DFT results

| formula | system | theory | remark | result |
|---|---|---|---|---|
| Cr + Nb system (two neutral atoms in free space) | vs. E<sub>cm</sub>, classical scattering on the repulsive part of V(r), lowest state found | scalar-relativistic r2SCAN | not checked against measurements | momentum transfer cross-section σ<sub>mt</sub> at a collision energy of 100 eV 3.52 Å²; momentum transfer cross-section σ<sub>mt</sub> at a collision energy of 300 eV 2.33 Å²; momentum transfer cross-section σ<sub>mt</sub> at a collision energy of 1000 eV 1.33 Å²; momentum transfer cross-section σ<sub>mt</sub> at a collision energy of 3000 eV 0.683 Å² |
| Sc + Ru system (two neutral atoms in free space) | vs. E<sub>cm</sub>, classical scattering on the repulsive part of V(r), lowest state found | scalar-relativistic PBE0 | not checked against measurements | momentum transfer cross-section σ<sub>mt</sub> at a collision energy of 100 eV 3.62 Å²; momentum transfer cross-section σ<sub>mt</sub> at a collision energy of 300 eV 2.36 Å²; momentum transfer cross-section σ<sub>mt</sub> at a collision energy of 1000 eV 1.33 Å²; momentum transfer cross-section σ<sub>mt</sub> at a collision energy of 3000 eV 0.670 Å² |
| an isolated pair of neutral H and Hg atoms | lowest electronic state found, classical scattering by the repulsive part of the potential, by centre-of-mass energy | scalar-relativistic Hartree-Fock | not checked against measurements | momentum transfer cross-section σ<sub>mt</sub> at a collision energy of 100 eV 1.23 Å²; momentum transfer cross-section σ<sub>mt</sub> at a collision energy of 300 eV 0.613 Å²; momentum transfer cross-section σ<sub>mt</sub> at a collision energy of 1000 eV 0.239 Å²; momentum transfer cross-section σ<sub>mt</sub> at a collision energy of 3000 eV 0.0877 Å² |
| Ca + Cr system (two neutral atoms in free space) | vs. E<sub>cm</sub>, classical scattering on the repulsive part of V(r), lowest state found | scalar-relativistic LDA | not checked against measurements | momentum transfer cross-section σ<sub>mt</sub> at a collision energy of 100 eV 3.08 Å²; momentum transfer cross-section σ<sub>mt</sub> at a collision energy of 300 eV 1.82 Å²; momentum transfer cross-section σ<sub>mt</sub> at a collision energy of 1000 eV 0.962 Å²; momentum transfer cross-section σ<sub>mt</sub> at a collision energy of 3000 eV 0.455 Å² |
| V + Xe system (two neutral atoms in free space) | vs. E<sub>cm</sub>, classical scattering on the repulsive part of V(r), lowest state found | scalar-relativistic MP2 | not checked against measurements | momentum transfer cross-section σ<sub>mt</sub> at a collision energy of 100 eV 4.82 Å²; momentum transfer cross-section σ<sub>mt</sub> at a collision energy of 300 eV 2.93 Å²; momentum transfer cross-section σ<sub>mt</sub> at a collision energy of 1000 eV 1.50 Å²; momentum transfer cross-section σ<sub>mt</sub> at a collision energy of 3000 eV 0.774 Å² |
| an isolated pair of neutral In and Hf atoms | lowest electronic state found, classical scattering by the repulsive part of the potential, by centre-of-mass energy | scalar-relativistic ωB97M-V | not checked against measurements | momentum transfer cross-section σ<sub>mt</sub> at a collision energy of 100 eV 5.46 Å²; momentum transfer cross-section σ<sub>mt</sub> at a collision energy of 300 eV 3.48 Å²; momentum transfer cross-section σ<sub>mt</sub> at a collision energy of 1000 eV 2.01 Å²; momentum transfer cross-section σ<sub>mt</sub> at a collision energy of 3000 eV 1.13 Å² |
| Mg + Pt system (two neutral atoms in free space) | vs. E<sub>cm</sub>, classical scattering on the repulsive part of V(r), lowest state found | scalar-relativistic ωB97M-V | not checked against measurements | momentum transfer cross-section σ<sub>mt</sub> at a collision energy of 100 eV 3.83 Å²; momentum transfer cross-section σ<sub>mt</sub> at a collision energy of 300 eV 2.34 Å²; momentum transfer cross-section σ<sub>mt</sub> at a collision energy of 1000 eV 1.21 Å²; momentum transfer cross-section σ<sub>mt</sub> at a collision energy of 3000 eV 0.608 Å² |
| an isolated pair of neutral He and Nb atoms | lowest electronic state found, classical scattering by the repulsive part of the potential, by centre-of-mass energy | scalar-relativistic Hartree-Fock | not checked against measurements | momentum transfer cross-section σ<sub>mt</sub> at a collision energy of 100 eV 1.66 Å²; momentum transfer cross-section σ<sub>mt</sub> at a collision energy of 300 eV 0.819 Å²; momentum transfer cross-section σ<sub>mt</sub> at a collision energy of 1000 eV 0.321 Å²; momentum transfer cross-section σ<sub>mt</sub> at a collision energy of 3000 eV 0.110 Å² |
| Ta + Au system (two neutral atoms in free space) | vs. E<sub>cm</sub>, classical scattering on the repulsive part of V(r), lowest state found | scalar-relativistic Hartree-Fock | not checked against measurements | momentum transfer cross-section σ<sub>mt</sub> at a collision energy of 100 eV 5.48 Å²; momentum transfer cross-section σ<sub>mt</sub> at a collision energy of 300 eV 3.65 Å²; momentum transfer cross-section σ<sub>mt</sub> at a collision energy of 1000 eV 2.20 Å²; momentum transfer cross-section σ<sub>mt</sub> at a collision energy of 3000 eV 1.30 Å² |
| Se + I system (two neutral atoms in free space) | vs. E<sub>cm</sub>, classical scattering on the repulsive part of V(r), lowest state found | scalar-relativistic Hartree-Fock | not checked against measurements | momentum transfer cross-section σ<sub>mt</sub> at a collision energy of 100 eV 5.28 Å²; momentum transfer cross-section σ<sub>mt</sub> at a collision energy of 300 eV 3.24 Å²; momentum transfer cross-section σ<sub>mt</sub> at a collision energy of 1000 eV 1.78 Å²; momentum transfer cross-section σ<sub>mt</sub> at a collision energy of 3000 eV 0.926 Å² |
| O + Co system (two neutral atoms in free space) | vs. E<sub>cm</sub>, classical scattering on the repulsive part of V(r), lowest state found | scalar-relativistic MP2 | not checked against measurements | momentum transfer cross-section σ<sub>mt</sub> at a collision energy of 100 eV 1.96 Å²; momentum transfer cross-section σ<sub>mt</sub> at a collision energy of 300 eV 1.15 Å²; momentum transfer cross-section σ<sub>mt</sub> at a collision energy of 1000 eV 0.588 Å²; momentum transfer cross-section σ<sub>mt</sub> at a collision energy of 3000 eV 0.258 Å² |
| F + Si system (two neutral atoms in free space) | vs. E<sub>cm</sub>, classical scattering on the repulsive part of V(r), lowest state found | scalar-relativistic r2SCAN | not checked against measurements | momentum transfer cross-section σ<sub>mt</sub> at a collision energy of 100 eV 2.08 Å²; momentum transfer cross-section σ<sub>mt</sub> at a collision energy of 300 eV 1.17 Å²; momentum transfer cross-section σ<sub>mt</sub> at a collision energy of 1000 eV 0.477 Å²; momentum transfer cross-section σ<sub>mt</sub> at a collision energy of 3000 eV 0.191 Å² |
| an isolated pair of neutral Sc and Rh atoms | lowest electronic state found, classical scattering by the repulsive part of the potential, by centre-of-mass energy | scalar-relativistic MP2 | not checked against measurements; far from CCSD(T), as second order isn't enough | momentum transfer cross-section σ<sub>mt</sub> at a collision energy of 100 eV 3.63 Å²; momentum transfer cross-section σ<sub>mt</sub> at a collision energy of 300 eV 2.37 Å²; momentum transfer cross-section σ<sub>mt</sub> at a collision energy of 1000 eV 1.34 Å²; momentum transfer cross-section σ<sub>mt</sub> at a collision energy of 3000 eV 0.680 Å² |
| an isolated pair of neutral Nb and Te atoms | lowest electronic state found, classical scattering by the repulsive part of the potential, by centre-of-mass energy | scalar-relativistic MP2 | not checked against measurements | momentum transfer cross-section σ<sub>mt</sub> at a collision energy of 100 eV 5.56 Å²; momentum transfer cross-section σ<sub>mt</sub> at a collision energy of 300 eV 3.47 Å²; momentum transfer cross-section σ<sub>mt</sub> at a collision energy of 1000 eV 1.90 Å²; momentum transfer cross-section σ<sub>mt</sub> at a collision energy of 3000 eV 1.03 Å² |
| He + La system (two neutral atoms in free space) | vs. E<sub>cm</sub>, classical scattering on the repulsive part of V(r), lowest state found | scalar-relativistic ωB97M-V | not checked against measurements | momentum transfer cross-section σ<sub>mt</sub> at a collision energy of 100 eV 1.97 Å²; momentum transfer cross-section σ<sub>mt</sub> at a collision energy of 300 eV 0.990 Å²; momentum transfer cross-section σ<sub>mt</sub> at a collision energy of 1000 eV 0.392 Å²; momentum transfer cross-section σ<sub>mt</sub> at a collision energy of 3000 eV 0.148 Å² |
| an isolated pair of neutral H and K atoms | lowest electronic state found, classical scattering by the repulsive part of the potential, by centre-of-mass energy | scalar-relativistic ωB97M-V | not checked against measurements | momentum transfer cross-section σ<sub>mt</sub> at a collision energy of 100 eV 0.831 Å²; momentum transfer cross-section σ<sub>mt</sub> at a collision energy of 300 eV 0.343 Å²; momentum transfer cross-section σ<sub>mt</sub> at a collision energy of 1000 eV 0.0967 Å²; momentum transfer cross-section σ<sub>mt</sub> at a collision energy of 3000 eV 0.0251 Å² |
| an isolated pair of neutral Kr and Ag atoms | lowest electronic state found, classical scattering by the repulsive part of the potential, by centre-of-mass energy | scalar-relativistic Hartree-Fock | not checked against measurements | momentum transfer cross-section σ<sub>mt</sub> at a collision energy of 100 eV 4.80 Å²; momentum transfer cross-section σ<sub>mt</sub> at a collision energy of 300 eV 3.06 Å²; momentum transfer cross-section σ<sub>mt</sub> at a collision energy of 1000 eV 1.72 Å²; momentum transfer cross-section σ<sub>mt</sub> at a collision energy of 3000 eV 0.895 Å² |
| an isolated pair of neutral Al and Nb atoms | lowest electronic state found, classical scattering by the repulsive part of the potential, by centre-of-mass energy | scalar-relativistic LDA | not checked against measurements | momentum transfer cross-section σ<sub>mt</sub> at a collision energy of 100 eV 3.72 Å²; momentum transfer cross-section σ<sub>mt</sub> at a collision energy of 300 eV 2.16 Å²; momentum transfer cross-section σ<sub>mt</sub> at a collision energy of 1000 eV 1.04 Å²; momentum transfer cross-section σ<sub>mt</sub> at a collision energy of 3000 eV 0.492 Å² |
| H + Br system (two neutral atoms in free space) | vs. E<sub>cm</sub>, classical scattering on the repulsive part of V(r), lowest state found | scalar-relativistic PBE0 | not checked against measurements | momentum transfer cross-section σ<sub>mt</sub> at a collision energy of 100 eV 0.922 Å²; momentum transfer cross-section σ<sub>mt</sub> at a collision energy of 300 eV 0.405 Å²; momentum transfer cross-section σ<sub>mt</sub> at a collision energy of 1000 eV 0.141 Å²; momentum transfer cross-section σ<sub>mt</sub> at a collision energy of 3000 eV 0.0450 Å² |
| an isolated pair of neutral Y and Hg atoms | lowest electronic state found, classical scattering by the repulsive part of the potential, by centre-of-mass energy | scalar-relativistic CCSD(T) | not checked against measurements; less sure, as one determinant describes the pair poorly | momentum transfer cross-section σ<sub>mt</sub> at a collision energy of 100 eV 5.46 Å² |
| Cd + Sn system (two neutral atoms in free space) | vs. E<sub>cm</sub>, classical scattering on the repulsive part of V(r), lowest state found | scalar-relativistic LDA | not checked against measurements | momentum transfer cross-section σ<sub>mt</sub> at a collision energy of 100 eV 5.39 Å²; momentum transfer cross-section σ<sub>mt</sub> at a collision energy of 300 eV 3.54 Å²; momentum transfer cross-section σ<sub>mt</sub> at a collision energy of 1000 eV 1.98 Å²; momentum transfer cross-section σ<sub>mt</sub> at a collision energy of 3000 eV 1.08 Å² |
| Mo + Hg system (two neutral atoms in free space) | vs. E<sub>cm</sub>, classical scattering on the repulsive part of V(r), lowest state found | scalar-relativistic r2SCAN | not checked against measurements | momentum transfer cross-section σ<sub>mt</sub> at a collision energy of 100 eV 5.49 Å²; momentum transfer cross-section σ<sub>mt</sub> at a collision energy of 300 eV 3.52 Å²; momentum transfer cross-section σ<sub>mt</sub> at a collision energy of 1000 eV 2.05 Å²; momentum transfer cross-section σ<sub>mt</sub> at a collision energy of 3000 eV 1.15 Å² |
| B + O system (two neutral atoms in free space) | vs. E<sub>cm</sub>, classical scattering on the repulsive part of V(r), lowest state found | scalar-relativistic r2SCAN | not checked against measurements | momentum transfer cross-section σ<sub>mt</sub> at a collision energy of 100 eV 1.13 Å²; momentum transfer cross-section σ<sub>mt</sub> at a collision energy of 300 eV 0.562 Å²; momentum transfer cross-section σ<sub>mt</sub> at a collision energy of 1000 eV 0.195 Å²; momentum transfer cross-section σ<sub>mt</sub> at a collision energy of 3000 eV 0.0628 Å² |
| He + B system (two neutral atoms in free space) | vs. E<sub>cm</sub>, classical scattering on the repulsive part of V(r), lowest state found | scalar-relativistic CCSD(T) | not checked against measurements | momentum transfer cross-section σ<sub>mt</sub> at a collision energy of 100 eV 0.572 Å²; momentum transfer cross-section σ<sub>mt</sub> at a collision energy of 300 eV 0.222 Å²; momentum transfer cross-section σ<sub>mt</sub> at a collision energy of 1000 eV 0.0549 Å² |
| Ni + Br system (two neutral atoms in free space) | vs. E<sub>cm</sub>, classical scattering on the repulsive part of V(r), lowest state found | scalar-relativistic r2SCAN | not checked against measurements | momentum transfer cross-section σ<sub>mt</sub> at a collision energy of 100 eV 3.62 Å²; momentum transfer cross-section σ<sub>mt</sub> at a collision energy of 300 eV 2.32 Å²; momentum transfer cross-section σ<sub>mt</sub> at a collision energy of 1000 eV 1.30 Å²; momentum transfer cross-section σ<sub>mt</sub> at a collision energy of 3000 eV 0.662 Å² |
| Ca + Ba system (two neutral atoms in free space) | vs. E<sub>cm</sub>, classical scattering on the repulsive part of V(r), lowest state found | scalar-relativistic r2SCAN | not checked against measurements; the basis may hold a barely bound electron too tightly | momentum transfer cross-section σ<sub>mt</sub> at a collision energy of 1000 eV 1.48 Å²; momentum transfer cross-section σ<sub>mt</sub> at a collision energy of 3000 eV 0.740 Å² |
| Si + In system (two neutral atoms in free space) | vs. E<sub>cm</sub>, classical scattering on the repulsive part of V(r), lowest state found | scalar-relativistic LDA | not checked against measurements | momentum transfer cross-section σ<sub>mt</sub> at a collision energy of 100 eV 3.78 Å²; momentum transfer cross-section σ<sub>mt</sub> at a collision energy of 300 eV 2.32 Å²; momentum transfer cross-section σ<sub>mt</sub> at a collision energy of 1000 eV 1.20 Å²; momentum transfer cross-section σ<sub>mt</sub> at a collision energy of 3000 eV 0.573 Å² |
| O + I system (two neutral atoms in free space) | vs. E<sub>cm</sub>, classical scattering on the repulsive part of V(r), lowest state found | scalar-relativistic Hartree-Fock | not checked against measurements | momentum transfer cross-section σ<sub>mt</sub> at a collision energy of 100 eV 3.22 Å²; momentum transfer cross-section σ<sub>mt</sub> at a collision energy of 300 eV 1.93 Å²; momentum transfer cross-section σ<sub>mt</sub> at a collision energy of 1000 eV 0.927 Å²; momentum transfer cross-section σ<sub>mt</sub> at a collision energy of 3000 eV 0.422 Å² |
| an isolated pair of neutral C and Bi atoms | lowest electronic state found, classical scattering by the repulsive part of the potential, by centre-of-mass energy | scalar-relativistic Hartree-Fock | not checked against measurements | momentum transfer cross-section σ<sub>mt</sub> at a collision energy of 100 eV 3.21 Å²; momentum transfer cross-section σ<sub>mt</sub> at a collision energy of 300 eV 1.84 Å²; momentum transfer cross-section σ<sub>mt</sub> at a collision energy of 1000 eV 0.903 Å²; momentum transfer cross-section σ<sub>mt</sub> at a collision energy of 3000 eV 0.416 Å² |
| Rh + I system (two neutral atoms in free space) | vs. E<sub>cm</sub>, classical scattering on the repulsive part of V(r), lowest state found | scalar-relativistic PBE0 | not checked against measurements | momentum transfer cross-section σ<sub>mt</sub> at a collision energy of 100 eV 5.35 Å²; momentum transfer cross-section σ<sub>mt</sub> at a collision energy of 300 eV 3.52 Å²; momentum transfer cross-section σ<sub>mt</sub> at a collision energy of 1000 eV 1.97 Å²; momentum transfer cross-section σ<sub>mt</sub> at a collision energy of 3000 eV 1.08 Å² |
| Na + Ar system (two neutral atoms in free space) | vs. E<sub>cm</sub>, classical scattering on the repulsive part of V(r), lowest state found | scalar-relativistic Hartree-Fock | not checked against measurements | momentum transfer cross-section σ<sub>mt</sub> at a collision energy of 100 eV 2.89 Å²; momentum transfer cross-section σ<sub>mt</sub> at a collision energy of 300 eV 1.46 Å²; momentum transfer cross-section σ<sub>mt</sub> at a collision energy of 1000 eV 0.673 Å²; momentum transfer cross-section σ<sub>mt</sub> at a collision energy of 3000 eV 0.268 Å² |
| H + W system (two neutral atoms in free space) | vs. E<sub>cm</sub>, classical scattering on the repulsive part of V(r), lowest state found | scalar-relativistic r2SCAN | not checked against measurements | momentum transfer cross-section σ<sub>mt</sub> at a collision energy of 100 eV 1.19 Å²; momentum transfer cross-section σ<sub>mt</sub> at a collision energy of 300 eV 0.582 Å²; momentum transfer cross-section σ<sub>mt</sub> at a collision energy of 1000 eV 0.225 Å²; momentum transfer cross-section σ<sub>mt</sub> at a collision energy of 3000 eV 0.0834 Å² |